Simulation summary

5-fold site on the ScF3(100) surface, reaction Sc* + CO(g) → Sc(CO)* at a top Sc atom (originally bonded to 5 F), 1.62 nm² cell by ωB97M-V//r²SCAN+rVV10 (remark: not checked against measurements) → reaction energy of the ligand uptake step -0.66 eV